{"formula": "MnBi6Te10", "sg": "R-3m", "xc": "r²SCAN+rVV10", "magnetisation [T]": 0.10}
{"formula": "N2H10P2O6", "sg": "Pccn", "xc": "r²SCAN+rVV10 shifted to the HSE06 gap", "onset of direct absorption at 1 per μm [eV]": 7.15, "computed onset above band gap [eV]": 0.37, "onset of direct absorption at 10 per μm [eV]": 7.56, "direct absorption at 589 nm [per μm]": 0.00, "efficiency of an ideal solar cell 0.5 μm thick by direct absorption [%]": 0.0}
{"formula": "IrBi4", "sg": "I41/a", "xc": "r²SCAN+rVV10", "mean Bader basin volume (Ir) [Å³]": 22.8, "mean Bader basin volume (Bi) [Å³]": 29.4}
{"formula": "Tl2HgSbS4", "sg": "C2", "xc": "r²SCAN+rVV10", "computed band gap [eV]": 0.00}